DFT results

bare RuAl(110), C atom (in C11H22HfN3; bonded to 2 C and Hf, and to Al and Ru of the surface) of reacted HfCp(NMe2)3 (split into C11H22HfN3 (on Al and Ru) and H (on Ru)), coverage 1.00 per nm² / RPBE ΔSCF on r2SCAN+rVV10 geometries (remark: its lab check passed, but had no case like this; other products may be lower) / core-level C 1s binding energy (from the Fermi level, calibrated to one measured line): 283.78 eV
adsorption layer of SiCl on the (021) facet of TiSi2 (C49 phase, silicon termination, cell edges a < c < b), lateral cell area: 1.36 nm² / rev-vdW-DF2 (remark: the surface itself rearranges) / work function (5.2 per nm²): 5.38 eV / mean Bader charge per adsorbate (5.2 per nm²): -0.21 e / work function (8.1 per nm²): 5.44 eV / mean Bader charge per adsorbate (8.1 per nm²): -0.13 e
α-silicon nitride, interstitial O atom / r2SCAN with HSE06 band edges (remark: a lower state may be missing; a further charge may be stable) / highest stable charge: 1 e / lowest stable charge: -2 e
gas-phase dissociation Si(SiMe3)Cl2⁺ → Si(SiMe3)Cl + Cl⁺ / ωB97M-V//ωB97X-D3(BJ) (remark: not checked against measurements) / dissociation energy at 0 K: 10.04 eV